Computed values

[HSE06] hexagonal SnAs₂O₇ in #176: mass density = 4.035 g/cm3, mean nearest-neighbour (NN) spacing = 1.712 Å, unit-cell edge length a = 5.207 Å, lattice parameter c = 13.34 Å, mean distance d_avg of the 6 nearest atoms from the Sn site = 2.041 Å
[PBEsol] monoclinic ordered Hf₀.₅Zr₀.₅O₂ in #14: mass density = 7.369 g/cm3, mean nearest-neighbour (NN) spacing = 2.079 Å, unit-cell edge length a = 5.807 Å, unit cell dimension b = 4.832 Å, lattice parameter c = 5.806 Å, interaxial angle β in the conventional cell = 112.6 deg
[r2SCAN] cubic ZrFeRh₄ intermetallic in #216: mass density = 9.925 g/cm3, mean nearest-neighbour (NN) spacing = 2.686 Å, unit-cell edge length a = 7.204 Å, mean distance d_avg of the 6 nearest atoms from the Rh site = 2.547 Å
[r2SCAN] Pt2NbGe2 in I4/mmm: mass density = 12.56 g/cm3, mean nearest-neighbour (NN) spacing = 2.541 Å, unit-cell edge length a = 3.908 Å, lattice parameter c = 10.88 Å, mean distance d_avg of the 4 nearest atoms from the Pt site = 2.486 Å
[PBEsol] NaCuCoTeSe in P3m1: mass density = 5.759 g/cm3, mean nearest-neighbour (NN) spacing = 2.561 Å, unit-cell edge length a = 3.926 Å, lattice parameter c = 22.81 Å, average Co-site bond length (first coordination sphere) = 2.547 Å
[PBEsol] Na2CdSiS4 in I-42m: mass density = 2.729 g/cm3, mean nearest-neighbour (NN) spacing = 2.332 Å, unit-cell edge length a = 5.469 Å, lattice parameter c = 12.81 Å, mean distance d_avg of the 4 nearest atoms from the Na site = 2.710 Å
[r2SCAN] orthorhombic GaAlPSb in #26: mass density = 4.230 g/cm3, mean nearest-neighbour (NN) spacing = 2.449 Å, unit-cell edge length a = 4.091 Å, unit cell dimension b = 7.092 Å, lattice parameter c = 6.749 Å, mean distance d_avg of the 4 nearest atoms from the P site = 2.404 Å
[r2SCAN] monoclinic SiC₇ in #8: mass density = 3.389 g/cm3, mean nearest-neighbour (NN) spacing = 1.595 Å, unit-cell edge length a = 10.00 Å, unit cell dimension b = 2.651 Å, lattice parameter c = 4.662 Å, interaxial angle β in the conventional cell = 117.2 deg